First-principles data

Within DFT-r2SCAN, SrZn<sub>2</sub>CdGa (I4mm, #107) is found to have a calculated band gap of 0.00 eV.

Within GFN1-xTB (tight binding), Cu<sub>7</sub>Sn (Fm-3m, #225) is found to have a lowest optical phonon at the zone centre (negative if imaginary) of 70.17 cm⁻¹.